DFT results

Compound & Symmetry & Case & Theory & Remark & Result & measured \\
\hline
coesite (SiO2) & C2/c & - & r2SCAN+D3(BJ) & - & average high-frequency dielectric constant 2.538; mean long-wavelength refractive index 1.593 & refractive index = 1.52 (moganite, at 589 nm, mean index); SiO2 (α-quartz, P3121): electronic permittivity = 2.4 \\
strontium calcium bismuth oxide SrCaBi$_2$O$_6$ & R3 & -2.25% biaxial (10-10) strain at constant perpendicular cell length & HLE16 & - & average high-frequency dielectric constant 4.258; mean long-wavelength refractive index 2.063 & - \\
cesium beryllium phosphide CsBe$_4$P$_3$ & P4/mmm & +2% [100] uniaxial strain & DFT (PBEsol) & doubtful & average high-frequency dielectric constant 8.827; mean long-wavelength refractive index 2.971 & - \\
Sr-Ca-Bi compound SrCa$_2$Bi$_2$ & P-3m1 & - & DFT (PBEsol) & doubtful & average high-frequency dielectric constant 9.614; Tr(κ$_L$)/3 at room temperature 2.216 W/m-K; lattice contribution to the thermal conductivity normal to the c axis at room temperature 2.146 W/m-K; phonon thermal conductivity along the c-axis at room temperature 2.356 W/m-K; mean κ$_{lat}$ of the monoisotopic crystal at room temperature 2.221 W/m-K; mean long-wavelength refractive index 3.101 & - \\
Cd$_2$Zn$_2$Se$_3$Te & Pm & - & HLE16 & - & average high-frequency dielectric constant 5.384; mean long-wavelength refractive index 2.320 & - \\
yttrium tantalum selenide Y$_3$TaSe$_7$ & Cmcm & - & DFT (r2SCAN) & doubtful & average high-frequency dielectric constant 11.19; mean long-wavelength refractive index 3.345 & - \\
potassium thallium sulfide KTlS$_3$ & Cmc2$_1$ & - & DFT (r2SCAN) & doubtful & average high-frequency dielectric constant 5.897; mean long-wavelength refractive index 2.429 & - \\
In$_2$Al$_2$S$_2$TeSe & Pm & - & DFT (PBEsol) & - & average high-frequency dielectric constant 11.23; mean long-wavelength refractive index 3.351 & - \\
rubidium thallium chloride Rb$_3$TlCl$_4$ & I4/mmm & under biaxial strain of -3% in the (100) plane & DFT (PBEsol) & - & average high-frequency dielectric constant 2.983; mean long-wavelength refractive index 1.727 & - \\
yttrium scandium indium nitride Y$_2$ScInN$_4$ & Cmmm & +2.4% biaxial (001) strain at constant perpendicular cell length & DFT (r2SCAN) & doubtful & average high-frequency dielectric constant 8.791; mean long-wavelength refractive index 2.965 & - \\
CaB2SiS6 & P1 & - & r2SCAN+D4 & - & average high-frequency dielectric constant 5.518; mean long-wavelength refractive index 2.349 & - \\
Rb2CuAgZn2Se4 & C2/m & -2.4% uniaxial strain along [100], other dimensions held & DFT (PBEsol) & - & average high-frequency dielectric constant 5.944; mean long-wavelength refractive index 2.438 & - \\
AlPOTeSe$_2$ & P1 & - & r2SCAN+D3(BJ) & - & average high-frequency dielectric constant 5.462; mean long-wavelength refractive index 2.337 & - \\
KSr$_2$O$_6$I & R-3 & +1.5% biaxial (11-20) strain at constant perpendicular cell length & r2SCAN+D3(BJ) & - & average high-frequency dielectric constant 3.043; mean long-wavelength refractive index 1.744 & - \\
GeSnSSe & Cm & - & DFT (PBEsol) & doubtful & average high-frequency dielectric constant 20.96; mean long-wavelength refractive index 4.579 & - \\
bismuth tantalum niobium oxide Bi$_2$TaNbO$_8$ & P2 & - & r2SCAN+D3(BJ) & - & average high-frequency dielectric constant 6.011; mean long-wavelength refractive index 2.452 & - \\
FrCsAgGaF$_6$ & F-43m & - & EV93 & - & average high-frequency dielectric constant 2.548; mean long-wavelength refractive index 1.596; signed birefringence (n$_ε$ − n$_ω$) 0.000 & - \\
magnesium mercury sulfide MgHgS$_2$ & Pmc2$_1$ & - & AM05 & doubtful & average high-frequency dielectric constant 6.086; mean long-wavelength refractive index 2.467 & - \\
B$_6$NP$_5$ & Pmm2 & - & DFT (PBEsol) & doubtful & average high-frequency dielectric constant 9.148; mean long-wavelength refractive index 3.025 & - \\
MgLa$_2$SiO$_6$ & I4/m & under biaxial strain of -1.2% in the (001) plane & r2SCAN+D3(BJ)-ATM & - & average high-frequency dielectric constant 4.377; mean long-wavelength refractive index 2.092; signed birefringence (n$_ε$ − n$_ω$) 0.037 & - \\
CdAlGaSe$_3$Te & P1 & - & r2SCAN+D3(BJ)-ATM & - & average high-frequency dielectric constant 6.420; mean long-wavelength refractive index 2.534 & - \\
CsCP & R3m & - & DFT (r2SCAN) & - & average high-frequency dielectric constant 2.509; mean long-wavelength refractive index 1.584; signed birefringence (n$_ε$ − n$_ω$) 0.191 & - \\
Ti2Pt2GeC & R3m & - & DFT (PBEsol) & doubtful & average high-frequency dielectric constant 20.54; mean long-wavelength refractive index 4.532 & - \\
CdAlInSeTe$_3$ & P1 & - & DFT (r2SCAN) & - & average high-frequency dielectric constant 7.365; mean long-wavelength refractive index 2.714 & - \\